Formula & System & Theory & Remark & Result \\
\hline
bare AlN(10-10) & etch step *AlCl + HCl(g) → *AlCl-Cl + H (on 1 N) (HCl splitting its H-Cl bond; once the site has reacted with 1 HCl), 0.93 nm² cell & rev-vdW-DF2//r²SCAN+rVV10 & not checked against measurements & pre-reaction adsorption energy (negative = favorable) -0.88 eV \\
beta-Si$_{3}$N$_{4}$ (0001) surface, 6.0 NH$_{2}$/nm² + 6.0 NH/nm² & reaction N-SiH(NMe2)2* + H → N-SiH(NMe2)* + HNMe2 (ligand's removal by a hydrogen atom; following N-H* + SiH(NMe2)3 → N-SiH(NMe2)2* + HNMe2; the grafted Si is bonded to one NH of the surface), 1.50 nm² cell & rev-vdW-DF2//r²SCAN+rVV10 & not checked against measurements & adsorption energy prior to reaction, negative for binding -0.28 eV; net reaction energy including product desorption, from separated reactants to separated products -0.15 eV \\
Si(100)-(2×1), with one H on each dimer atom & etch step (*Si)2(*SiH)SiH + HCl(g) → (*Si)2SiHCl + *SiH2 (HCl breaking the Si-Si dimer bond; biaxially strained by -2%), 1.14 nm² cell & HSE06-D3(BJ)//r²SCAN+rVV10 with a CCSD(T) cluster correction & not checked against measurements & pre-reaction adsorption energy (negative = favorable) -0.15 eV; relative energy of the product (separated reactants = 0) -0.90 eV \\
clean (111) surface of Rh & reaction BCl3 → BCl2* + Cl* (dissociative adsorption), 0.99 nm² cell & r²SCAN+rVV10 & not checked against measurements; r2SCAN+rVV10's magnetism here may be an artefact & adsorption energy prior to reaction, negative for binding -1.74 eV; product energy referenced to the separated reactants -2.47 eV; energy of reaction from isolated reactants to product, at the best site identified -2.56 eV \\
GaN(0001) surface with hydrogen adatoms & reaction GaCl3(g) + H* → GaCl2* + HCl(g) (exchange with a surface group; the molecule's Cl atom bonds to the surface group's H atom, and the rest of the molecule stays on the surface) at a surface Ga atom, H on three top atoms in four, 1.05 nm² cell & ωB97M-V//r²SCAN+rVV10 & not checked against measurements & adsorption energy prior to reaction, negative for binding -1.63 eV; net reaction energy including product desorption, from separated reactants to separated products -0.95 eV; energy of reaction from isolated reactants to adsorbed products, before any product desorbs -1.13 eV; product desorption energy 0.18 eV \\
hydroxylated (101) surface of α-cristobalite SiO$_{2}$, 4.9 OH nm⁻², all single silanols & reaction O-GaMe2* + NH3 → O-GaMe(NH2)* + CH4 (co-reactant's ligand exchange; following O-H* + GaMe3 → O-GaMe2* + CH4; the grafted Ga is bonded to one O and one OH of the surface), 1.63 nm² cell & ωB97M-V//r²SCAN+rVV10 with a CCSD(T) cluster correction & not checked against measurements & adsorption energy prior to reaction, negative for binding -1.01 eV; net reaction energy including product desorption, from separated reactants to separated products -0.31 eV; energy of reaction from isolated reactants to adsorbed products, before any product desorbs -0.46 eV; product desorption energy 0.15 eV \\
hydrogen-covered silicon (001)-2×1 surface with a single subsurface carbon atom immediately under the reacting site & reaction SiCl2(g) + H* → SiHCl2* (insertion in a surface bond) at a surface Si atom, 2.36 nm² cell & rev-vdW-DF2//r²SCAN+rVV10 & not checked against measurements & adsorption energy prior to reaction, negative for binding -0.47 eV; product energy referenced to the separated reactants -1.64 eV \\
Si$_{0.5}$Ge$_{0.5}$(100)-(2×1) with its dimer atoms each bearing one F & etch step (*Ge)SiF3 + H(g) → *Ge• + SiHF3(g) (H• breaking the last Si-Ge back bond, from the Si side; once the site has reacted with 2 F2), at a site where one Si atom starts bonded to F at 1.56, F at 1.59, F at 1.59, Ge at 2.36 Å, 1.22 nm² cell & rev-vdW-DF2//r²SCAN+rVV10 & not checked against measurements; one random arrangement of the alloy & pre-reaction adsorption energy, negative for a bound state -0.06 eV; reaction energy ΔE = E(separated products) − E(separated reactants) -1.90 eV \\
clean ($\bar{1}$11) facet of monoclinic HfO$_{2}$ & reaction Hf(NMe2)4 → Hf(NMe2)3* + NMe2* (dissociative adsorption), 1.31 nm² cell & ωB97M-V//r²SCAN+rVV10 & not checked against measurements & adsorption energy prior to reaction, negative for binding -4.24 eV; energy of reaction from isolated reactants to product, at the best site identified -4.45 eV \\
fluorinated wurtzite ZnO(10-10), with 11.9 F per nm² & ligand transfer F* + SiHCl(CH3)2 → Cl* + SiHF(CH3)2, which hands Cl to a top Zn atom (originally bonded to 4 F and 1 O), 1.34 nm² cell & rev-vdW-DF2//r²SCAN+rVV10 & not checked against measurements; the surface is metastable, as it has a lower form & pre-reaction adsorption energy, negative for a bound state -0.43 eV; reaction energy ΔE = E(separated products) − E(separated reactants) -0.89 eV; energy of reaction from the isolated reactants to the adsorbed products, without desorption -0.80 eV; E$_{des}$ of the gaseous product -0.08 eV \\
H-covered Ge(111) with one adatom bound to each topmost Ge & etch step (*Ge)SiHF2 + HCl(g) → *GeH + SiHClF2(g) (HCl breaking the last Si-Ge back bond), 1.25 nm² cell & HSE06-D3(BJ)//r²SCAN+rVV10 with a CCSD(T) cluster correction & not checked against measurements & pre-reaction adsorption energy (negative = favorable) -0.20 eV; reaction energy ΔE$_{r}$ (free reactants → free products) -0.68 eV; ΔE$_{rxn}$ from isolated reactants to adsorbed products (before desorption) -0.89 eV; desorption energy of the gas-phase product 0.21 eV \\
H-terminated Si$_{0.75}$Ge$_{0.25}$(001)-(2×1) apart from the reaction site, pseudomorphically strained to Si (−1.0%) & reaction SiHCl3(g) → SiHCl2* + Cl* (dissociative adsorption; SiHCl2 goes to the Ge atom and Cl to the Si atom) at the two atoms of one dimer (bare Si and bare Ge), 2.36 nm² cell & rev-vdW-DF2//r²SCAN+rVV10 & not checked against measurements; one random arrangement of the alloy & adsorption energy prior to reaction, negative for binding -0.38 eV; product energy referenced to the separated reactants -1.93 eV \\
Ir(111), with a quarter layer of O in fcc hollows (2×2) & reaction Ru(EtCp)2 → C14H17Ru* + H* (dissociative adsorption), 1.02 nm² cell & rev-vdW-DF2//r²SCAN+rVV10 & not checked against measurements & adsorption energy prior to reaction, negative for binding -1.38 eV; product energy referenced to the separated reactants -0.63 eV; energy of reaction from isolated reactants to product, at the best site identified -0.83 eV \\
clean InP (110) facet & reaction Mg(C5H5)2(g) → MgC5H5* + C5H5* (dissociative adsorption; MgC5H5 goes to the P atom and C5H5 to the In atom) at two bonded surface atoms (bare In and bare P), 1.47 nm² cell & RPBE//r²SCAN+rVV10 & not checked against measurements & adsorption energy prior to reaction, negative for binding 0.19 eV; product energy referenced to the separated reactants 0.48 eV \\
pristine ($\bar{1}$11) facet of monoclinic-phase ZrO$_{2}$ & etch step CF3I(g) → CF3 (on 1 O and 1 Zr) + I (on 2 Zr) (CF3I breaking its C-I bond), 1.33 nm² cell & HSE06-D3(BJ)//r²SCAN+rVV10 & not checked against measurements & pre-reaction adsorption energy (negative = favorable) -0.76 eV; relative energy of the product (separated reactants = 0) -3.13 eV \\
bare GaAs(001)-c(4×4) (β structure) & reaction PH3(g) → PH2* + H* (dissociative adsorption) at the two atoms of one dimer (bare As and bare As), the dimer is the middle one of its block, 1.28 nm² cell & rev-vdW-DF2//r²SCAN+rVV10 & not checked against measurements & adsorption energy prior to reaction, negative for binding -0.25 eV \\